DFT results

Task: estimate the r2SCAN+U result for the (110) surface of Ba2NiUO6 in Fm-3m.
Answer: H adsorption energy at an anion site -0.71 eV

Task: estimate the r2SCAN+D4 result for tetragonal Hf3S2 (hafnium sulfide) in I4/mmm, #139.
Answer: modulus of elasticity in shear 73 GPa and Young's modulus 177 GPa

Q: What does DFT (r2SCAN) give for ThFeIr2 in P4/mmm?
A: The largest site-resolved magnetic moment is 3.06 μB, the magnetic polarization J is 0.00 T, the spin polarization ratio at the Fermi energy (absolute value) is 0.00 % and the lowest energy among non-FM spin configurations, referenced to FM is -58 meV per magnetic atom.

Task: estimate the DFT (r2SCAN) result for ScInSn in Cmcm.
Answer: ρ 6.64 g cm⁻³, signed distance to the hull of all other phases (positive above) 11 meV/atom, crystal binding energy relative to isolated atoms 3.69 eV atom⁻¹ and density of states at the Fermi energy 0.52 per eV per atom

Q: What does DFT-PBEsol give for Zr4CuO2 in Cmcm?
A: The modulus of elasticity in shear is 80 GPa and the Young's modulus is 208 GPa.

Task: estimate the HSE06 with spin-orbit coupling where it matters, at 300 K result for MgZrN2 in R-3m.
Answer: conduction-band DOS effective mass from HSE06 0.97 m_0

Q: What does hybrid DFT (HSE06) give for Al7Ge8SbO28 in P1?
A: The calculated electronic band gap is 4.64 eV.

Task: estimate the r2SCAN+rVV10 result for tetragonal RbCuTe2 (rubidium copper telluride) in P4/nmm, #129.
Answer: ΔEf -0.57 eV atom⁻¹